Computed values

r²SCAN predicts that the (100) surface of BeAl2SiO6 (P21/c) has an IP of 7.61 eV. Measurements on SiC (cubic, F-43m) find an ionisation energy of 7 eV (photoemission threshold). r²SCAN predicts that the SiC(010) surface (Pbam) has an IP of 5.77 eV. r²SCAN+D4 gives the B3C26N3(11-20) surface (R3m) an IP of 5.59 eV. r²SCAN gives the (001) surface of Sr2ZnO3 (Immm) an IP of 2.91 eV. r²SCAN+D3 gives the (100) surface of NbAsO4 (P21/c) an IP of 7.35 eV. r²SCAN gives the CaCdBeSO4F4(211) surface (Pmma) an IP of 7.65 eV. r²SCAN predicts that the MgAs2O6(110) surface (C2/c) has an IP of 7.91 eV. r²SCAN predicts that the Sm2Sr21O24(001) surface (P2/m) (remark: 4f levels left out) has an IP of 3.73 eV.